CaZnO2 (R3m)
functional: MACE-MPA-0+D3(BJ) (machine-learned potential)
lowest optical phonon at the zone centre (negative if imaginary): 88.41 cm⁻¹

In3AsSb2 (Imm2), P = 4 GPa
functional: DFT-PBEsol
lowest optical phonon at the zone centre (negative if imaginary): 34.27 cm⁻¹

Li3Co2AuO6 (C2/m)
functional: SevenNet-0 (machine-learned potential)
remark: doubtful: it relaxed to a cell whose proportions differ from the given one's by over 8%
lowest optical phonon at the zone centre (negative if imaginary): -183.2 cm⁻¹

carbon, two-dimensional (2D) nanosheet, uniaxial strain of -3% parallel to the shortest primitive vector
functional: PET-MAD-S 1.6 (machine-learned potential)
lowest optical phonon at the zone centre (negative if imaginary): 796.0 cm⁻¹

TaVRh2 (P4/mmm)
functional: PET-OMat-S (machine-learned potential)
lowest optical phonon at the zone centre (negative if imaginary): 106.1 cm⁻¹

BeCdNCl (P3m1), at 10 GPa
functional: DFT-PBEsol
lowest optical phonon at the zone centre (negative if imaginary): 74.31 cm⁻¹

CdI2-type MgBr2 (P-3m1), +1% biaxial strain in the (0001) plane, other dimensions held
functional: PET-MAD-S 1.6+D3(BJ) (machine-learned potential)
lowest optical phonon at the zone centre (negative if imaginary): 97.38 cm⁻¹

Al5PAs4 (I-4), -1.5% biaxial strain in the (001) plane
functional: GFN1-xTB (tight binding)
lowest optical phonon at the zone centre (negative if imaginary): 87.53 cm⁻¹

GaAlNAs (P3m1), (0001) in-plane biaxial strain of +2%
functional: DFT (r2SCAN)
lowest optical phonon at the zone centre (negative if imaginary): 87.93 cm⁻¹

GeSO3 (P21/m)
functional: DFT-PBEsol
lowest optical phonon at the zone centre (negative if imaginary): 79.67 cm⁻¹
mean electronic relative permittivity: 3.772
long-wavelength refractive index (mean over directions): 1.942

NaH (Fm-3m), +1% biaxial strain in the (001) plane
functional: DFT (LDA)
lowest optical phonon at the zone centre (negative if imaginary): 522.0 cm⁻¹
mean electronic relative permittivity: 3.339

SnGe3Si2N8 (Pm)
functional: MACE-MPA-0 (machine-learned potential)
lowest optical phonon at the zone centre (negative if imaginary): 88.98 cm⁻¹

Y2ScNb (Pmm2)
functional: PET-OMat-S (machine-learned potential)
lowest optical phonon at the zone centre (negative if imaginary): 70.58 cm⁻¹

4H-copper (P63/mmc)
functional: DFT (LDA)
lowest optical phonon at the zone centre (negative if imaginary): 85.60 cm⁻¹

GeSn3S7Te (R3m)
functional: SevenNet-0 (machine-learned potential)
lowest optical phonon at the zone centre (negative if imaginary): 43.96 cm⁻¹

ZnGeCS (Pmm2)
functional: DFT-PBEsol
lowest optical phonon at the zone centre (negative if imaginary): 129.6 cm⁻¹

Rb2PtS2 (Immm), -3.6% uniaxial strain along [100], other dimensions held
functional: DFT-PBE
lowest optical phonon at the zone centre (negative if imaginary): 57.34 cm⁻¹
mean electronic relative permittivity: 5.269
long-wavelength refractive index (mean over directions): 2.295

ScLuAl2O6 (P-3m1)
functional: MACE-MPA-0 (machine-learned potential)
lowest optical phonon at the zone centre (negative if imaginary): 103.6 cm⁻¹

MgZnTe2 (P-4m2), +3% biaxial strain in the (001) plane
functional: DFT-PBEsol
lowest optical phonon at the zone centre (negative if imaginary): 56.11 cm⁻¹

lead diiodide, two-dimensional (2D) nanosheet
functional: DFT-PBEsol
lowest optical phonon at the zone centre (negative if imaginary): 63.44 cm⁻¹

Cu3CoN (R3m)
functional: PET-OMat-S (machine-learned potential)
lowest optical phonon at the zone centre (negative if imaginary): 99.60 cm⁻¹

Sc2GaAlO6 (R3)
functional: DFT-PBE
lowest optical phonon at the zone centre (negative if imaginary): 167.5 cm⁻¹

GaAl4PAs4 (R3m), -2% biaxial strain in the (0001) plane
functional: DFT-PBE
lowest optical phonon at the zone centre (negative if imaginary): 48.66 cm⁻¹
mean electronic relative permittivity: 9.717
long-wavelength refractive index (mean over directions): 3.117

Al3GaN4 (Pm-3m), (001) in-plane biaxial strain of +0.75%
functional: DFT-PBEsol
lowest optical phonon at the zone centre (negative if imaginary): 218.2 cm⁻¹
mean electronic relative permittivity: 5.836
long-wavelength refractive index (mean over directions): 2.416